Calculated properties

| crystal | space group | theory | mean electron effective mass [m_e] |
|---|---|---|---|
| monoclinic Zn$_{4}$MgSe$_{4}$Te | Cm | LDA | 0.10 |
| tetragonal ZrHfGe$_{2}$O$_{8}$ | I$\bar{4}$m2 | GGA-PBEsol | 0.49 |
| monoclinic GaInCu$_{2}$O$_{4}$ | C2/m | r²SCAN | 0.47 |
| monoclinic AlGaInYN$_{4}$ | Pm | GGA-PBEsol | 0.20 |
| monoclinic MgSbSe$_{2}$I | C2/m | LMBJ | 0.39 |
| tetragonal SnHf$_{2}$GeO$_{8}$ | I$\bar{4}$m2 | GGA-PBEsol | 0.41 |
| Ca2SrO3 | P-3m1 | GGA-PBEsol | 0.53 |
| Cd2Zn4Se3Te3 | P3m1 | r2SCAN+rVV10 | 0.11 |
| tetragonal SnHgNa$_{2}$Se$_{4}$ | I$\bar{4}$ | rev-vdW-DF2 | 0.18 |
| cubic PdLaP | F$\bar{4}$3m | r²SCAN | 0.52 |
| tetragonal Li$_{2}$KSbSe$_{4}$ | I$\bar{4}$2m | r2SCAN+D3(BJ) | 0.53 |
| tetragonal B$_{4}$P$_{2}$AsSb | P$\bar{4}$m2 | GGA-PBEsol | 0.30 |
| triclinic In$_{2}$P$_{2}$S$_{2}$Te$_{3}$Se$_{3}$ | P1 | GGA-PBEsol | 0.75 |
| monoclinic Y$_{2}$NBr$_{3}$ | C2/m | r²SCAN | 1.38 |
| orthorhombic KPH$_{2}$ | Imm2 | GGA-PBEsol | 0.60 |
| rhombohedral AuCs$_{4}$RbP$_{2}$ | R$\bar{3}$m | SCAN+rVV10 | 0.48 |